Computed values

| formula | space group | method | net magnetic moment μ [μB per atom] |
|---|---|---|---|
| tetragonal SrEu2SbI3 | P4/mmm | r2SCAN+rVV10 | 2.00 |